Calculated properties

transition-state theory on r²SCAN+rVV10 run on clean Ru(0001), (cyclopentadienyl)tris(dimethylamido)hafnium adsorbed on a full inhibitor layer of (dimethylamino)dimethyl(octyl)silane (bound by SiMe2(nOct)(NMe2) → SiC12H28N* + ½ H2; 1.9 per nm²), in-plane cell area 1.57 nm² (remark: not checked against measurements; may include the layer's own decomposition; the inhibitors move aside, over an unknown barrier; with estimated vibrations) finished: log10(ν_des / s⁻¹) for desorption of the intact molecule at 250 °C = 19.1
transition-state theory on optB88-vdW//r²SCAN+rVV10 run on clean TiN(100) surface, reaction [CH3S]* + MoCl5 → Cl* + [CH3S]MoCl4 at a full inhibitor layer of methanethiol (bound by MeSH → CH3S* + ½ H2; 6.2 per nm²), 1.78 nm² supercell, gas pressure 10 Pa (remark: not checked against measurements; from a constrained structure, not a true saddle; its electronic state is in doubt; other bonds change too; the adsorbed precursor is ionized, so this holds only at about one per cell; with estimated vibrations) finished: log10(net TOF / s⁻¹) at 250 °C, without competing reactions = 0.5, log10(net TOF / s⁻¹) at 400 °C, without competing reactions = -0.1, log10(net TOF / s⁻¹) at 550 °C, without competing reactions = -0.5